We ran r²SCAN on Ba1 Mg1 Pt2 Sn1 in I-4m2, tetragonal and found that its Sn 5p orbital occupancy per atom is 3.1 and its band center ε_5p − E<sub>F</sub> of occupied Sn states is -3.38 eV.

We ran r²SCAN on P1 Pd1 Sr1 in Pmc2<sub>1</sub>, orthorhombic and found that its Pd 4d orbital occupancy per atom is 9.4, its DOS-weighted average of E − E<sub>VBM</sub> over occupied Pd 4d states is -3.48 eV, its P 3p orbital occupancy per atom is 4.3 and its DOS-weighted average of E − E<sub>VBM</sub> over occupied P 3p states is -2.93 eV.

When K3TaPo3Se in R3m is calculated with r²SCAN+rVV10, the K 3p orbital occupancy per atom is 6.0, the DOS-weighted average of E − E<sub>VBM</sub> over occupied K 3p states is -14.23 eV, the Ta 5d orbital occupancy per atom is 3.7, the DOS-weighted average of E − E<sub>VBM</sub> over occupied Ta 5d states is -2.29 eV, the Po 6p orbital occupancy per atom is 4.7 and the DOS-weighted average of E − E<sub>VBM</sub> over occupied Po 6p states is -1.65 eV.

When K1 O6 S1 V1 in P2<sub>1</sub>2<sub>1</sub>2<sub>1</sub>, orthorhombic is calculated with r²SCAN, the K 3p orbital occupancy per atom is 6.0, the DOS-weighted average of E − E<sub>VBM</sub> over occupied K 3p states is -10.64 eV, the V 3d orbital occupancy per atom is 2.9, the DOS-weighted average of E − E<sub>VBM</sub> over occupied V 3d states is -3.14 eV, the S 3p orbital occupancy per atom is 1.2 and the DOS-weighted average of E − E<sub>VBM</sub> over occupied S 3p states is -5.93 eV.

When Ba2 In1 O6 Te1 in Fm-3m, cubic is calculated with r²SCAN, the Ba 5p orbital occupancy per atom is 5.9, the band center ε_5p − E<sub>F</sub> of occupied Ba states is -13.45 eV, the In 5s orbital occupancy per atom is 0.6, the band center ε_5s − E<sub>F</sub> of occupied In states is -6.74 eV, the In 5p orbital occupancy per atom is 0.7 and the band center ε_5p − E<sub>F</sub> of occupied In states is -6.04 eV.

We ran r²SCAN on La1 P2 Pt2 Sr1 in P6<sub>3</sub>/mmc, hexagonal and found that its La 5d orbital occupancy per atom is 2.0, its band center ε_5d − E<sub>F</sub> of occupied La states is -3.22 eV, its La 4f orbital occupancy per atom is 0.2, its band center ε_4f − E<sub>F</sub> of occupied La states is -2.09 eV, its Pt 5d orbital occupancy per atom is 9.1 and its band center ε_5d − E<sub>F</sub> of occupied Pt states is -3.53 eV.

When Co1 In2 La6 Ru1 in Fm-3m, cubic is calculated with r²SCAN, the La 5d orbital occupancy per atom is 2.1, the band center ε_5d − E<sub>F</sub> of occupied La states is -1.78 eV, the La 4f orbital occupancy per atom is 0.2, the band center ε_4f − E<sub>F</sub> of occupied La states is -1.56 eV, the Co 3d orbital occupancy per atom is 7.9 and the band center ε_3d − E<sub>F</sub> of occupied Co states is -2.27 eV.

We ran r²SCAN on As3 Ni12 Zn1 in P4/mmm, tetragonal and found that its As 4p orbital occupancy per atom is 3.7 and its band center ε_4p − E<sub>F</sub> of occupied As states is -5.96 eV.

When Sr3Ga4 in Immm is calculated with r²SCAN, the Ga 4s orbital occupancy per atom is 1.2, the band center ε_4s − E<sub>F</sub> of occupied Ga states is -6.06 eV, the Ga 4p orbital occupancy per atom is 2.7 and the band center ε_4p − E<sub>F</sub> of occupied Ga states is -1.71 eV.

We ran r²SCAN on Ag5 Ga2 Zn2 in P-1, triclinic and found that its Ga 4p orbital occupancy per atom is 2.6 and its band center ε_4p − E<sub>F</sub> of occupied Ga states is -3.78 eV.

When C<sub>11</sub>H<sub>11</sub>NO<sub>3</sub> in P-1, triclinic is calculated with r²SCAN+rVV10, the N 2p orbital occupancy per atom is 3.7 and the DOS-weighted average of E − E<sub>VBM</sub> over occupied N 2p states is -6.58 eV.

When Br5 Cd1 K1 Zn1 in C2/c, monoclinic is calculated with r²SCAN+rVV10, the K 3p orbital occupancy per atom is 6.0, the DOS-weighted average of E − E<sub>VBM</sub> over occupied K 3p states is -11.81 eV, the Cd 4d orbital occupancy per atom is 10, the DOS-weighted average of E − E<sub>VBM</sub> over occupied Cd 4d states is -7.04 eV, the Zn 3d orbital occupancy per atom is 10 and the DOS-weighted average of E − E<sub>VBM</sub> over occupied Zn 3d states is -5.34 eV.

We ran r²SCAN on Au2 Bi1 Dy5 in I4/mcm, tetragonal and found that its Bi 6p orbital occupancy per atom is 3.8 and its band center ε_6p − E<sub>F</sub> of occupied Bi states is -2.93 eV.

We ran r²SCAN on Mg4 Ni1 Y1 in Pmma, orthorhombic and found that its Y 4d orbital occupancy per atom is 2.6, its band center ε_4d − E<sub>F</sub> of occupied Y states is -1.35 eV, its Ni 3d orbital occupancy per atom is 9.1 and its band center ε_3d − E<sub>F</sub> of occupied Ni states is -1.65 eV.

When Ti8CN2 in C2/m is calculated with r²SCAN, the Ti 3d orbital occupancy per atom is 2.8, the band center ε_3d − E<sub>F</sub> of occupied Ti states is -1.66 eV, the C 2p orbital occupancy per atom is 3.4, the band center ε_2p − E<sub>F</sub> of occupied C states is -3.44 eV, the N 2p orbital occupancy per atom is 4.2 and the band center ε_2p − E<sub>F</sub> of occupied N states is -5.29 eV.

When Re3 Si5 Y2 in P4/mnc, tetragonal is calculated with r²SCAN, the Y 4d orbital occupancy per atom is 2.2, the band center ε_4d − E<sub>F</sub> of occupied Y states is -3.00 eV, the Re 5d orbital occupancy per atom is 6.3, the band center ε_5d − E<sub>F</sub> of occupied Re states is -2.84 eV, the Si 3p orbital occupancy per atom is 2.8 and the band center ε_3p − E<sub>F</sub> of occupied Si states is -4.11 eV.

We ran r²SCAN+U on I6 K3 Pu1 in P2<sub>1</sub>/c, monoclinic and found that its K 3p orbital occupancy per atom is 6.0, its DOS-weighted average of E − E<sub>VBM</sub> over occupied K 3p states is -12.95 eV, its Pu 6d orbital occupancy per atom is 2.0, its Pu 5f orbital occupancy per atom is 5.3, its DOS-weighted average of E − E<sub>VBM</sub> over occupied Pu 5f states is -0.67 eV and its I 5p orbital occupancy per atom is 5.5.

We ran r²SCAN on Al1 Gd3 O6 in Cmc2<sub>1</sub>, orthorhombic and found that its Gd 5d orbital occupancy per atom is 1.2, its DOS-weighted average of E − E<sub>VBM</sub> over occupied Gd 5d states is -2.38 eV, its Gd 4f orbital occupancy per atom is 7.1, its DOS-weighted average of E − E<sub>VBM</sub> over occupied Gd 4f states is -2.10 eV, its Al 3p orbital occupancy per atom is 0.7 and its DOS-weighted average of E − E<sub>VBM</sub> over occupied Al 3p states is -3.02 eV.

When C<sub>11</sub>H<sub>16</sub>NO<sub>5</sub>P in P2<sub>1</sub>, monoclinic is calculated with r²SCAN+rVV10, the O 2p orbital occupancy per atom is 4.9, the DOS-weighted average of E − E<sub>VBM</sub> over occupied O 2p states is -3.62 eV, the N 2p orbital occupancy per atom is 3.9 and the DOS-weighted average of E − E<sub>VBM</sub> over occupied N 2p states is -7.40 eV.

When GaAlAsP in R3m is calculated with r²SCAN, the Ga 4s orbital occupancy per atom is 1.0, the DOS-weighted average of E − E<sub>VBM</sub> over occupied Ga 4s states is -6.94 eV, the Ga 4p orbital occupancy per atom is 1.8, the Al 3p orbital occupancy per atom is 1.7, the As 4s orbital occupancy per atom is 1.4 and the DOS-weighted average of E − E<sub>VBM</sub> over occupied As 4s states is -10.79 eV.

We ran r²SCAN on Ag6ZnGa8 in R-3 and found that its Ag 4d orbital occupancy per atom is 9.7, its band center ε_4d − E<sub>F</sub> of occupied Ag states is -5.59 eV, its Zn 3d orbital occupancy per atom is 10, its band center ε_3d − E<sub>F</sub> of occupied Zn states is -7.83 eV, its Ga 4s orbital occupancy per atom is 1.3 and its band center ε_4s − E<sub>F</sub> of occupied Ga states is -6.19 eV.

When CaAgScTe3 in C2/m is calculated with r²SCAN+rVV10, the Ag 4d orbital occupancy per atom is 9.9, the DOS-weighted average of E − E<sub>VBM</sub> over occupied Ag 4d states is -4.59 eV, the Sc 3d orbital occupancy per atom is 1.7, the DOS-weighted average of E − E<sub>VBM</sub> over occupied Sc 3d states is -2.67 eV, the Te 5s orbital occupancy per atom is 1.8 and the DOS-weighted average of E − E<sub>VBM</sub> over occupied Te 5s states is -11.30 eV.

We ran r²SCAN on pyrochlore Ca<sub>2</sub>Sb<sub>2</sub>O<sub>7</sub> and found that its Sb 5s orbital occupancy per atom is 0.7, its DOS-weighted average of E − E<sub>VBM</sub> over occupied Sb 5s states is -10.08 eV, its Sb 5p orbital occupancy per atom is 1.1, its DOS-weighted average of E − E<sub>VBM</sub> over occupied Sb 5p states is -6.62 eV, its O 2p orbital occupancy per atom is 5.2 and its DOS-weighted average of E − E<sub>VBM</sub> over occupied O 2p states is -3.75 eV.

When F5 Mn6 O7 in P1, triclinic is calculated with r²SCAN+U, the Mn 3d orbital occupancy per atom is 4.8, the DOS-weighted average of E − E<sub>VBM</sub> over occupied Mn 3d states is -4.12 eV, the O 2p orbital occupancy per atom is 5.0, the DOS-weighted average of E − E<sub>VBM</sub> over occupied O 2p states is -3.55 eV, the F 2p orbital occupancy per atom is 5.7 and the DOS-weighted average of E − E<sub>VBM</sub> over occupied F 2p states is -5.49 eV.